hydroxylated α-Al2O3(0001) with 15.3 bridging OH per nm², reaction O-H* + O-Ta(NtBu)(NEt2)2* → (O)2Ta(NtBu)(NEt2)* + HNEt2 (later ligand exchange; following O-H* + Ta(NtBu)(NEt2)3 → O-Ta(NtBu)(NEt2)2* + HNEt2; the grafted Ta is bonded to one O and two OH of the surface), 1.37 nm² surface cell
functional: HSE06-D3(BJ)//r²SCAN+rVV10
theoretical band gap of the thin slab before the reaction step (surface states included): 4.30 eV
slab HOMO energy vs. vacuum before reaction: -5.22 eV
E_LUMO − E_vac of the slab before reaction: -0.91 eV
theoretical E_gap (thin slab, incl. surface states, TS): 4.60 eV
theoretical E_gap (thin slab, incl. surface states, after reaction, any gas product removed): 4.52 eV
highest occupied level of the slab relative to the vacuum level after the reaction and removal of any gaseous product: -5.56 eV

(101) face of α-cristobalite (SiO2) bearing 4.9 single silanols (≡Si–OH) per square nanometre, reaction O-H* + BCl3 + NMe3 → O-BCl2* + NMe3·HCl (first ligand exchange), 1.63 nm² surface cell
functional: HSE06-D3(BJ)//r²SCAN+rVV10
theoretical band gap of the thin slab before the reaction step (surface states included): 7.75 eV
slab HOMO energy vs. vacuum before reaction: -9.19 eV
E_LUMO − E_vac of the slab before reaction: -1.44 eV